DFT results

ordered La3IrSe0.5S1.5 (C2/m, #12) was studied in r²SCAN+rVV10, where its interband ε2 (3 eV) equals 9.2 and its interband ε2 (5 eV) equals 7.9.
Sr2LaPtO6 (P2_1/c, #14) was studied in r²SCAN, where its mean Bader charge (Sr) equals 1.62 e, its mean Bader charge (La) equals 2.07 e, its mean Bader charge (Pt) equals 1.82 e and its mean Bader charge (O) equals -1.19 e.
Within r²SCAN, ScNiAs2 (P4/nmm) is found to have an electrons per atom (filled shells, As 4p) of 3.7 and a band centre from the Fermi level (filled shells, As 4p) of -3.98 eV.
ScRh2In (Fm-3m, #225) was studied in r²SCAN (remark: metallic, and in good metals electrons carry most of the heat), where its bulk over shear modulus equals 2.05, its longitudinal sound speed equals 5.43 km/s, its transverse sound speed equals 2.95 km/s, its mean sound speed equals 3.29 km/s, its Debye temperature equals 386 K and its minimum lattice thermal conductivity equals 0.98 W/(m K).
Cd(CH4N2S)2(SCN)2·2H2O (P-1) was studied in HSE, where its calculated least direct gap equals 4.83 eV and its calculated band gap with spin-orbit coupling equals 4.73 eV.
Within r²SCAN, Zr3NiO (Cmcm, #63) is found to have a colour CIELAB (L*) of 78, a colour CIELAB (a*) of 2, a colour CIELAB (b*) of 5 and a colour CIELAB (C*) of 6.
TiTa3Nb2 (Cmmm) was studied in r²SCAN, where its mean Bader charge (Ti) equals 0.94 e, its mean Bader charge (Ta) equals -0.30 e and its mean Bader charge (Nb) equals -0.02 e.
Ca3CrN3 (Cmcm, #63) was studied in r²SCAN, where its mean Bader basin volume (Ca) equals 13.0 Å³, its mean Bader basin volume (Cr) equals 15.9 Å³ and its mean Bader basin volume (N) equals 17.7 Å³.
BaLa3Mn4O12 (Pmm2, #25) was studied in r²SCAN+U, where its states at the Fermi level equals 0.086 per eV per atom.
LaPd4In8 (I4/mmm) was studied in r²SCAN, where its states at the Fermi level per eV per atom of its element (La 5d) equals 0.68, its states at the Fermi level per eV per atom of its element (La 4f) equals 0.090, its states at the Fermi level per eV per atom of its element (Pd 4d) equals 0.23, its states at the Fermi level per eV per atom of its element (In 5s) equals 0.069 and its states at the Fermi level per eV per atom of its element (In 5p) equals 0.21.
Within r²SCAN, TlZn4Sb3O12 (R3) is found to have an elastic constant (C11) of 201 GPa, an elastic constant (C12) of 106 GPa, an elastic constant (C13) of 88.8 GPa, an elastic constant (C33) of 206 GPa, an elastic constant (C44) of 54.2 GPa and an elastic constant (C14) of -3.2 GPa.
Within r²SCAN, Rh2MnGa (P4/mmm) is found to have a field gradient Vzz (Rh) of -1.69 ×10²¹ V/m², a field gradient's asymmetry (Rh) of 0.87, a field gradient Vzz (Mn) of 1.02 ×10²¹ V/m², a field gradient's asymmetry (Mn) of 0.95, a quadrupole coupling size (Mn) of 8.12 MHz and a highest NQR line (Mn) of 2.16 MHz.